Simulation summary

With PET-OMAD-S (machine-learned potential), we obtain for the gallium aluminum nitride GaAl3N4 (space group Pm, monoclinic) a volume of 11 A^3/atom.
Calculations on Be1 Cd2 S2 Se1 (space group I-4m2, tetragonal) with DFT-PBEsol (remark: doubtful) yield a mean high-frequency relative permittivity of 6.683 and a zero-frequency electronic refractive index (directional average) of 2.585.